Simulation summary

| Compound | Case | Theory | Result |
|---|---|---|---|
| second transition state in the aqueous cleavage of the Sn-O bond of Sn(OH)3-OSn(OH)3 (a cluster model of SnO2) by oxalic acid | 3 further explicit waters, etchant at 1 mol/L, a path on which the metal first binds the new group; at this point: Sn-O forms | B3LYP-D4/C-PCM | Sn–O distance to the leaving group 2.105 angstrom; absolute value of the imaginary frequency 73 cm^-1; internuclear distance of the nascent Sn–O bond 3.009 angstrom; entering group–reaction centre–leaving group angle 60 ° |
| solute Sn(CH₃)₂(OH)-OSn(OH)₂CH₃ in liquid H2O | bond at the dash intact, prior to any attack | B3LYP-D4/C-PCM | Sn–O distance to the leaving group 2.024 angstrom |
| first transition state in the aqueous cleavage of the Sn-O bond of Sn(OH)3-OGa(OH)2(H2O) (a cluster model of an oxide of In, Ga, Zn or Sn, such as IGZO or ITO) by HF | 3 further explicit waters, etchant at 1 mol/L, a path on which the metal first binds the new group; at this point: Sn-F forms and H transfer | B3LYP-D4/C-PCM | Sn–O distance to the leaving group 2.170 angstrom; absolute value of the imaginary frequency 61 cm^-1; internuclear distance of the nascent Sn–F bond 3.186 angstrom; entering group–reaction centre–leaving group angle 84 ° |